{"formula": "hexagonal MoMnP2", "sg": "P63/mmc, no. 194", "case": "(11-20) face, film 4.8 angstroms in thickness", "xc": "PBEsol", "⟨d_NN⟩ [angstrom]": 2.278, "separation of the film's two opposite outermost atomic planes [angstrom]": 3.476, "closest atom–atom distance [angstrom]": 2.159}
{"formula": "hexagonal Ga2Tb", "sg": "P6/mmm, no. 191", "case": "(11-20) face, film 8.4 angstroms in thickness", "xc": "PBEsol", "⟨d_NN⟩ [angstrom]": 2.693, "separation of the film's two opposite outermost atomic planes [angstrom]": 6.728, "closest atom–atom distance [angstrom]": 2.463}
{"formula": "trigonal Pd2LaMgGe2", "sg": "P-3m1, no. 164", "case": "(10-10) face, film 11.2 angstroms in thickness", "xc": "r²SCAN", "⟨d_NN⟩ [angstrom]": 2.624, "separation of the film's two opposite outermost atomic planes [angstrom]": 9.835, "closest atom–atom distance [angstrom]": 2.398}
{"formula": "hexagonal ZnPd5", "sg": "P-62m, no. 189", "case": "(10-10) face, film 16.3 angstroms in thickness", "xc": "r²SCAN", "⟨d_NN⟩ [angstrom]": 2.678, "separation of the film's two opposite outermost atomic planes [angstrom]": 15.04, "closest atom–atom distance [angstrom]": 2.596}
{"formula": "tetragonal AuCoBaP", "sg": "P4/nmm, no. 129", "case": "(100) face, film 5.7 angstroms in thickness", "xc": "PBEsol", "⟨d_NN⟩ [angstrom]": 2.541, "separation of the film's two opposite outermost atomic planes [angstrom]": 4.645, "closest atom–atom distance [angstrom]": 2.108}
{"formula": "CuNiTe", "case": "(001) surface slab, slab thickness of about 12 Å, indexed in the ordered cell, Cu atoms nearest the surface replaced with Ag", "xc": "PBEsol", "⟨d_NN⟩ [angstrom]": 2.574, "thickness between the outermost atoms [angstrom]": 9.278, "nearest-neighbor distance between a substituted site and the rest of the film [angstrom]": 2.682}
{"formula": "orthorhombic In2Ca2SrGe", "sg": "Cmcm, no. 63", "case": "(010) face, film 11.7 angstroms in thickness", "xc": "r²SCAN", "⟨d_NN⟩ [angstrom]": 3.038, "separation of the film's two opposite outermost atomic planes [angstrom]": 9.652, "closest atom–atom distance [angstrom]": 2.839}
{"formula": "La8Ag2Al", "sg": "C2/m", "case": "(110) surface, 4.9 Å film", "xc": "r²SCAN", "⟨d_NN⟩ [angstrom]": 3.205, "separation of the film's two opposite outermost atomic planes [angstrom]": 3.168, "closest atom–atom distance [angstrom]": 3.096}
{"formula": "CoSnF6", "sg": "R-3", "case": "(10-10) surface, 4.5 Å film", "xc": "PBEsol", "⟨d_NN⟩ [angstrom]": 1.936, "separation of the film's two opposite outermost atomic planes [angstrom]": 4.902, "closest atom–atom distance [angstrom]": 1.746}
{"formula": "Cu6InSn", "sg": "P-6m2", "case": "(11-20) surface, 8.1 Å film", "xc": "r²SCAN", "⟨d_NN⟩ [angstrom]": 2.505, "separation of the film's two opposite outermost atomic planes [angstrom]": 7.397, "closest atom–atom distance [angstrom]": 2.409}
{"formula": "Na4SnSe4", "sg": "P-421c", "case": "(001) surface, 3.6 Å film", "xc": "r²SCAN", "⟨d_NN⟩ [angstrom]": 2.695, "separation of the film's two opposite outermost atomic planes [angstrom]": 2.421, "closest atom–atom distance [angstrom]": 2.578}
{"formula": "cubic CrW", "sg": "Pm-3m, no. 221", "case": "(110) face, film 8.5 angstroms in thickness", "xc": "r²SCAN", "⟨d_NN⟩ [angstrom]": 2.541, "separation of the film's two opposite outermost atomic planes [angstrom]": 6.302, "closest atom–atom distance [angstrom]": 2.515}
{"formula": "scheelite-type BiLiF4", "case": "(101) face, film 4.8 angstroms in thickness", "xc": "HSE06", "⟨d_NN⟩ [angstrom]": 1.933, "separation of the film's two opposite outermost atomic planes [angstrom]": 3.877, "closest atom–atom distance [angstrom]": 1.822}
{"formula": "hexagonal ordered Li3As0.5Sb0.5", "sg": "P-6m2, no. 187", "case": "(11-20) face, film 4.5 angstroms in thickness", "xc": "PBEsol", "⟨d_NN⟩ [angstrom]": 2.567, "separation of the film's two opposite outermost atomic planes [angstrom]": 2.721, "closest atom–atom distance [angstrom]": 2.468}
{"formula": "Cu2SiS3", "sg": "Fdd2", "case": "(010) surface, 16.5 Å film", "xc": "HSE06", "⟨d_NN⟩ [angstrom]": 2.166, "separation of the film's two opposite outermost atomic planes [angstrom]": 15.52, "closest atom–atom distance [angstrom]": 2.060}
{"formula": "tetragonal PdRb2I6", "sg": "I4/m, no. 87", "case": "(101) face, film 6.3 angstroms in thickness", "xc": "HSE06", "⟨d_NN⟩ [angstrom]": 2.923, "separation of the film's two opposite outermost atomic planes [angstrom]": 3.219, "closest atom–atom distance [angstrom]": 2.685}